At the PET-OMat-S (machine-learned potential) level, N8 Nb7 Ti1 (Pmm2) shows a bulk modulus B_0 of 311 GPa.
At the HSE06@PBE level, Br1 Cs1 I5 Rb1 Si1(010) surface (Imm2) (4.0 Å slab) shows an electron affinity (EA) of 4.2 eV.
At the LDA level, Nb1 O5 V1(010) surface (Cm) (9.3 Å slab) shows an ionization energy of 6.9 eV.
According to MACE-MPA-0 (machine-learned potential), Sb_S in cubic ZrOS (site fraction 1/8) has a substitution energy of 3.8 eV.
According to HSE06@PBE, K4 Pd1 Pt1(11-20) surface (R-3m) (5.4 Å slab) has a computed band gap of 1.2 eV.
At the r2SCAN level, the (100) surface of ZrTiCoSi2 (I-4m2) (3.8 Å film) shows a computed band gap of 0.0 eV.
According to PBEsol, Al1 As1(001) surface (Pa-3) (13.9 Å slab) has an ionization energy of 5.3 eV. As measured, Al1 As1 (F-43m) has an ionisation energy of 6 eV.
According to PBE, the (100) surface of ZrNiSi2 (Pmn21) (5.8 Å film) (remark: doubtful: it includes the strain energy of another functional's geometry) has a surface energy of 1.4 J/m².
At the PBE+D3(BJ) level, ordered Mo0.5W0.5O2 (P-6m2) (remark: doubtful: the cell and its end members may not have kept one structure) shows a formation energy referenced to the P63/mmc phases of WO2 and MoO2 of 0.317 meV atom⁻¹.
According to PBE, Al_Sn in Hf1 S2 Se2 Sn1 (C2) (site fraction 1/5) has a M_tot per cell of 0.999 Bohr magnetons and a largest local spin magnetic moment μ_spin of 0.263 Bohr magnetons.
According to HSE03, the (11-20) surface of Pb2SnCd2S5 (R3m) (8.0 Å film) has a computed band gap of 1.8 eV.
According to SCAN, a neutral Mg-on-Zn antisite in MgZnO2 (R-3m) (28-atom cell, from the pure elements) (remark: doubtful: it includes the strain energy of another functional's geometry) has an E_form of -3.0 eV.